Computed values

Compound	Space group	Case	Functional	Remark	Result
BH2Cl adsorbed on Mo(110)	-	-	rev-vdW-DF2	this method missed its lab check	adsorbate binding energy (negative = attractive) -2.73 eV; formation energy relative to BH3(g), HCl(g) and H2(g) -3.69 eV
wurtzite CdSe	P63mc	C on Se's site	HSE06	spin-orbit coupling matters here, and is left out; a charge may not be stable	charge-state transition level (+3/+2) referenced to the VBM 0.03 eV; charge-state transition level (+3/+2) under the CBM 1.55 eV; charge-state transition level (-1/-2) referenced to the VBM 1.47 eV; charge-state transition level (-1/-2) under the CBM 0.11 eV
non-crystalline In–Ga–Zn oxide with [In]:[Ga]:[Zn] = 1:3:2	-	O atom (neighbours Zn at 1.88 Å (which has 4 O), Zn at 1.95 Å (4 O), In at 2.12 Å (5 O)), defect-free quenched configuration #2, spectral broadening 1 eV, measured ZnO peak used as the energy calibration standard	r2SCAN with a full core hole	not checked against measurements; a learned potential made the glass	O K-edge XANES peak height (absolute cross section, peak 1 of 5) 0.80 Mb; maximum cross-section σ_max of O K-edge absorption peak 2 of 5 0.62 Mb; photoabsorption cross-section σ at the 3rd of 5 O K-edge peaks 0.75 Mb; O K-edge absorption cross section at the 4th of 5 peaks 0.71 Mb; O K-edge absorption cross section at the 5th of 5 peaks 0.46 Mb
amorphous HfO2 with 6.7×10¹⁴ OH/cm²	-	reaction OH* + CF3COOH → O2CCF3* + H2O, A = 1.19 nm² per cell	r2SCAN+rVV10	one patch of a glass that a learned potential made	interatomic distance across the newly formed Hf–O bond in the relaxed product 2.30 angstrom
gaseous AsHI⁺	-	singlet, cation of: hydridoiodoarsenic	ωB97X-D3(BJ)	-	ω_1 (harmonic, 3 modes in ascending order) 332 cm⁻¹; ω_2 (harmonic, 3 modes in ascending order) 772 cm⁻¹; ω_3 (harmonic, 3 modes in ascending order) 2259 cm⁻¹
amorphous SiO2 with 4.1×10¹⁴ OH/cm²	-	reaction Ru(tmm)(CO)3 → Ru(tmm)(CO)2* + CO (Ru(tmm)(CO)3 = tricarbonyl(trimethylenemethane)ruthenium) at a full inhibitor layer of trimethoxy(propyl)silane (bound by Si(nPr)(OMe)3 + H* → SiC5H13O2* + CH4O; 2.8 per nm²), less one molecule per cell,, 1.45 nm² surface unit cell, gas-phase pressure of 10 Pa	transition-state theory on ωB97M-V//r2SCAN+rVV10	not checked against measurements; an unconfirmed saddle; one patch of a glass that a learned potential made; the slab has a lower form; with estimated vibrations	Arrhenius activation energy E_a with the adsorbed state as initial state, T = 250 °C 1.62 eV; log10 k_fwd (k_fwd in s⁻¹, adsorbed reactant) at 250 °C -3.7; log10(k_−1/s⁻¹) for the reverse step at 250 °C 8.6; log10 of the fraction of impinging molecules that react at 250 °C -13.9
the gas-phase dissociative ionization e⁻ + Nb(NtBu)F3 → NbF3⁺ + NtBu + 2 e⁻	-	-	r2SCAN-D4//ωB97X-D3(BJ)	not checked against measurements	thermodynamic threshold energy at 0 K 13.80 eV
gaseous AlMeEt	-	name: ethyl(methyl)aluminium	binary-encounter-Bethe (BEB) theory on Hartree-Fock orbitals with an ωB97M-V threshold	not checked against measurements	total electron impact ionisation cross-section at 8 eV 0.333 Å²; total electron impact ionisation cross-section at 10 eV 0.839 Å²; total electron impact ionisation cross-section at 12 eV 1.47 Å²; total electron impact ionisation cross-section at 15 eV 2.74 Å²; total electron impact ionisation cross-section at 20 eV 5.66 Å²; total electron impact ionisation cross-section at 30 eV 9.42 Å²
the gas-phase reaction WF6 + Si(OH)(NH2)3 → W(OSi(NH2)3)F5 + HF	-	second reactant: a molecular model of a silanol on nitride; surface modeled: silicon nitride	r2SCAN-D4//ωB97X-D3(BJ)	not checked against measurements	enthalpy of reaction at 298 K -23.9 kJ mol⁻¹
amorphous In-Ga-Zn oxide (In:Ga:Zn = 3:2:1)	-	In atom (neighbours O at 2.16, 2.24, 2.24, 2.24, 2.26 and 2.40 Å; H at 1.86 Å; nearest metal In at 3.06 Å; 1.86 Å from the defect) at interstitial H (charge -1; as H on metal; nearest metals In at 1.9 Å, In at 1.9 Å, Zn at 2.7 Å, In at 3.2 Å and In at 3.3 Å)	LAK on r2SCAN geometries	such values missed their lab check, which had only other elements; a learned potential made the glass; usually not the lowest form at this charge	¹¹⁵In quadrupolar coupling constant C_Q -179 MHz; asymmetry parameter η of the electric field gradient tensor 0.43
COOH* dissociation to CO2* + H* on Si-terminated PtSi(011) (cell axes ordered b < a < c)	-	-	optB88-vdW//rev-vdW-DF2	the same calculation in rev-vdW-DF2 missed its lab check	forward activation barrier from the adsorbed reactant 0.75 eV
gas-phase dissociative ionization e⁻ + InH2(iPr) → InH(iPr) + H⁺ + 2 e⁻	-	-	PBE0-D3(BJ)//ωB97X-D3(BJ)	not checked against measurements	thermodynamic threshold energy at 0 K 16.46 eV
reactant complex of the gas-phase protolysis Si(CH3)3(N(CH3)2) + HCOOH → Si(CH3)3(OCHO) + HN(CH3)2	-	S = 0	ωB97X-D3(BJ)	-	S − S(separated reactants) at 298 K and 1 bar -166.3 J/(mol K); Σq_Hirshfeld (atoms of reactant 1) 0.14 e
gas-phase ion-pair formation e⁻ + Ga(OEt) → Ga⁺ + OEt⁻ + e⁻	-	-	B2GP-PLYP-D3(BJ)//ωB97X-D3(BJ)	not checked against measurements	thermodynamic threshold energy at 0 K 8.48 eV
IrAl	Pm-3m, no. 221	H bound to the Ir vacancy, H with 1 Ir and 4 Al neighbors	r²SCAN	the real crystal is probably full of vacancies, unlike this ideal one	energy quantum of the softest of the three localised hydrogen vibrations with the host held fixed 98 meV; second-lowest of the three local vibrational mode energies of H (host atoms fixed) 98 meV; highest H vibrational frequency ħω in the rigid-lattice approximation 235 meV
an O vacancy with 2 N in place of 2 O beside it near the interface of amorphous SiO2 on amorphous InGaZnO4 (model 2)	-	6.6 Å into the amorphous InGaZnO4 from interface 1	TASK	one site in one model; a metastable level in HSE06; the glass itself may hold the carrier; the same calculation in HSE06 missed its lab check	E(+1/0) − E_V, with E_V of amorphous InGaZnO4 0.28 eV